Simulation summary

| Compound | Space group | System | Functional | Median free path (heat carriers) [nm] | Median speed (heat carriers) [km/s] | Median lifetime (heat carriers) [ps] |
|---|---|---|---|---|---|---|
| Al2Ba3P4 | Pnma, No. 62 | at 600 kelvin | r2SCAN+rVV10 | 26 | 2.3 | 11 |